First-principles data

Q: What does HSE06-D3//r2SCAN+rVV10 give for Al(NMe2)3 adsorbed on Si(100)-(2×1), with one OH and one H on each dimer, and every OH on the same side of the row (coverage 0.85 per nm², reacted: AlC6H19N3 (with H from the surface, on O)) (remark: not checked against measurements; counts from the monomer, though the vapour can be largely dimers; other products may be lower)?
A: The reactive adsorption energy from the gas (negative if exothermic) is -3.07 eV.

Q: What does RPBE-D3//r2SCAN+rVV10 give for SiH3(NMe2) adsorbed on dried amorphous SiO2, with strained, exposed Si and 1.4 free OH per nm² (coverage 0.69 per nm², reacted: split into SiC2H8N (on O) and H (on Si), 1 Si-H bond opened) (remark: the same calculation in r2SCAN+rVV10 missed its lab check; one small patch, and a learned potential made the glass; the surface is metastable, as it has a lower form; other products may be lower)?
A: The reactive adsorption energy from the gas (negative if exothermic) is -2.94 eV.

Task: estimate the HSE06-D3//r2SCAN+rVV10 result for Sn(NMe2)4 adsorbed on hydroxylated monoclinic HfO2(-111), with 2.3 terminal OH and 2.3 bridging OH per nm² (coverage 0.76 per nm², reacted: SnC8H25N4 (with H from the surface, on Hf and O)) (remark: not checked against measurements; other products may be lower).
Answer: reactive adsorption energy from the gas (negative if exothermic) -2.74 eV

Q: What does ωB97M-V//r2SCAN+rVV10 give for adsorbed O3 on an isolated S-deficient MoS2 monolayer, one out of every 16 upper-face S atoms being absent (coverage 0.72 per nm², reacted: split into O (on Mo) and O2 (unbound), 1 O-O bond opened) (remark: not checked against measurements; other products may be lower)?
A: The reactive adsorption energy from the gas (negative if exothermic) is -6.62 eV.

Task: estimate the r2SCAN+rVV10 result for AlMe3 adsorbed on bare rutile GeO2(110) (coverage 0.93 per nm², reacted: split into AlCH3 (on O) and 2 × CH3 (on Ge), 2 Al-C bonds opened) (remark: not checked against measurements; depends on the slab's thickness; counts from the monomer, though the vapour can be largely dimers; other products may be lower).
Answer: reactive adsorption energy from the gas (negative if exothermic) -3.90 eV

Task: estimate the rev-vdW-DF2 result for Ru(EtCp)2 adsorbed on bare Ti(0001) (coverage 0.84 per nm², reacted: split into RuC14H16 (on Ti) and 2 × H (on Ti), 1 Ru-C and 2 C-H bonds opened) (remark: the same calculation in r2SCAN+rVV10 missed its lab check; the program warned about an electronic state; other products may be lower).
Answer: reactive adsorption energy from the gas (negative if exothermic) -6.25 eV

Task: estimate the rev-vdW-DF2//r2SCAN+rVV10 result for atomic O adsorbed on hydroxylated rutile SnO2(110), with 4.7 terminal OH and 4.7 bridging OH per nm² (coverage 0.78 per nm², reacted: O2H (with OH from the surface, on Sn)) (remark: not checked against measurements; depends on the slab's thickness; other products may be lower).
Answer: reactive adsorption energy from the gas (negative if exothermic) -2.27 eV

Q: What does rev-vdW-DF2//r2SCAN+rVV10 give for GaEt3 adsorbed on bare Si0.5Ge0.5(100), with buckled dimers (p(2×2)) (coverage 0.82 per nm², reacted: split into GaC4H10 (on Ge) and C2H5 (on Si), 1 Ga-C bond opened) (remark: the same calculation in r2SCAN+rVV10 missed its lab check; one random arrangement of the alloy; other products may be lower)?
A: The reactive adsorption energy from the gas (negative if exothermic) is -2.54 eV.

Q: What does vdW-DF2 give for SiI4 on clean NiSi(010) (Pnma setting, b the shortest axis) (coverage 0.89 per nm², reacted: split into SiI2 (on Ni and Si) and 2 × I (on Ni and Si), 2 I-Si bonds opened) (remark: not checked against measurements; the thin slab distorts; the surface is metastable, as it has a lower form; other products may be lower)?
A: The reactive adsorption energy from the gas (negative if exothermic) is -2.75 eV.

Task: estimate the rev-vdW-DF2 result for ClF3 adsorbed at the bare (100) facet of TiN (coverage 0.86 per nm², reacted: split into Cl (on Ti) and 3 × F (on Ti), 3 Cl-F bonds opened) (remark: the same calculation in r2SCAN+rVV10 missed its lab check).
Answer: reactive adsorption energy from the gas (negative if exothermic) -12.76 eV

Q: What does rev-vdW-DF2 give for SiH2I2 adsorbed at the bare (110) facet of RuAl (coverage 1.00 per nm², reacted: split into SiH (on Ru), H (on Ru), I (on Ru) and I (on Al and Ru), 1 Si-H and 2 I-Si bonds opened) (remark: the same calculation in r2SCAN+rVV10 missed its lab check; other products may be lower)?
A: The reactive adsorption energy from the gas (negative if exothermic) is -5.30 eV.

Q: What does ωB97M-V//r2SCAN+rVV10 give for clean monoclinic ZrO2(001) substrate after HF adsorption (coverage 0.93 per nm², reacted: split into F (on Zr) and H (on O), 1 F-H bond opened) (remark: not checked against measurements; the surface is metastable, as it has a lower form)?
A: The reactive adsorption energy from the gas (negative if exothermic) is -3.09 eV.